{"compound": "N hopping along Si²⁺-O-Si³⁺ at a rough Si(001)/SiO2 interface (across 31: Si-O-Si 172°) at +6.0% strain", "method": "PET-MAD (a learned potential)", "site energy difference (final site minus initial site) [eV]": 1.12, "diffusion barrier [eV]": 1.31}
{"compound": "N hopping along O-Si⁴⁺-S(for O) at a Si(111)/SiO2 interface, model A (around 2: Si-O-Si 117° and 120°)", "method": "PET-MAD (a learned potential)", "site energy difference (final site minus initial site) [eV]": -1.90, "diffusion barrier [eV]": 1.51}
{"compound": "O hopping along CH2(for O)-Si⁴⁺-O at a Si(001)/SiO2 interface, model B (around 15: Si-O-Si 143° and 135°) at -1.5% strain with charge +1", "method": "PET-MAD (a learned potential)", "site energy difference (final site minus initial site) [eV]": 4.28, "diffusion barrier [eV]": 4.28}
{"compound": "Li migration along O-Si⁴⁺-O at the Si(110)/SiO₂ interface (model H, around site 5, Si-O-Si angles 114° and 134°)", "method": "HSE06 hybrid DFT", "site energy difference (final site minus initial site) [eV]": -0.0299, "diffusion barrier [eV]": 0.214}
{"compound": "As hopping along Si⁰-Si²⁺-O at a Si(110)/SiO2 interface, model A (entry 40: Si-Si 2.33 Å, Si-O-Si 145°)", "method": "HSE06 (CP2K, on a learned potential's structure)", "site energy difference (final site minus initial site) [eV]": 0.217, "diffusion barrier [eV]": 1.92}
{"compound": "Si hopping along Si⁴⁺-O-Si⁴⁺ in amorphous SiO2, model G (across 21: Si-O-Si 130°) at +3.0% strain", "method": "PET-MAD (a learned potential)", "site energy difference (final site minus initial site) [eV]": -0.551, "diffusion barrier [eV]": 1.19}
{"compound": "O diffusion step Si(2+)–O–Si(4+) at the interface of SiO₂ with (001)-oriented silicon (model B, strain +6.0%, across 32, θ(Si–O–Si) = 168°)", "method": "PET-MAD (a learned potential)", "site energy difference (final site minus initial site) [eV]": 0.000, "diffusion barrier [eV]": 1.90}
{"compound": "P hopping along Si³⁺-O-Si⁴⁺ at a Si(110)/SiO2 interface, model A (across 19: Si-O-Si 143°) at +4.4% strain", "method": "HSE06 (VASP, on relaxed structures, test path: True)", "site energy difference (final site minus initial site) [eV]": 0.0428, "diffusion barrier [eV]": 1.11}
{"compound": "C migration along the C(Si³⁺ site)–C(O site)–C(Si⁴⁺ site) path at the Si(111)/SiO₂ interface (model A, across site 42, Si–O–Si angle 162°)", "method": "PET-MAD (a learned potential)", "site energy difference (final site minus initial site) [eV]": -0.207, "diffusion barrier [eV]": 1.22}
{"compound": "Si hopping along Si¹⁺-O-C(for Si⁴⁺) at a Si(110)/SiO2 interface, model A (across 28: Si-O-Si 150°)", "method": "PET-MAD (a learned potential)", "site energy difference (final site minus initial site) [eV]": -0.0989, "diffusion barrier [eV]": 1.55}
{"compound": "one oxygen atom moving along the Ge-CH₂-Si⁴⁺ linkage (one Si⁴⁺ replaced by Ge, the bridging O by CH₂) in an amorphous SiO₂ network (model B, across 48, 164° Si-O-Si angle) strained by -2.1%", "method": "PET-MAD (a learned potential)", "site energy difference (final site minus initial site) [eV]": -0.633, "diffusion barrier [eV]": 1.43}
{"compound": "S migration in the +1 charge state along O-Si⁴⁺-O at the Si(001)/SiO₂ interface under -1.5% strain (model B, around site 15, Si-O-Si angles 143° and 135°)", "method": "PET-MAD (a learned potential)", "site energy difference (final site minus initial site) [eV]": 1.10, "diffusion barrier [eV]": 1.26}
{"compound": "Sb hopping along Si⁰-Si¹⁺-O at a Si(111)/SiO2 interface, model A (entry 40: Si-Si 2.33 Å, Si-O-Si 140°) at +6.0% strain", "method": "PET-MAD (a learned potential)", "site energy difference (final site minus initial site) [eV]": 0.997, "diffusion barrier [eV]": 1.23}
{"compound": "Be migration along the Si³⁺–O–Si⁴⁺ bridge at the Si(001)/SiO₂ interface (model B, across site 1, ∠Si–O–Si = 123°) under +1.4% strain", "method": "PET-MAD (a learned potential)", "site energy difference (final site minus initial site) [eV]": -0.869, "diffusion barrier [eV]": 0.294}
{"compound": "As hop via Si3+–O–Ge with Ge replacing Si4+ in model B of the SiO₂/Si(001) interface (crossing 10, ∠Si–O–Si = 138°)", "method": "HSE06 hybrid DFT", "site energy difference (final site minus initial site) [eV]": -1.02, "diffusion barrier [eV]": 0.286}
{"compound": "Si⁰–Si²⁺–O diffusion pathway for sodium at the interface between (001) silicon and SiO₂ (model A, entry 11: Si–Si = 2.33 Å, Si–O–Si = 138°)", "method": "PET-MAD (a learned potential)", "site energy difference (final site minus initial site) [eV]": -0.896, "diffusion barrier [eV]": 0.32}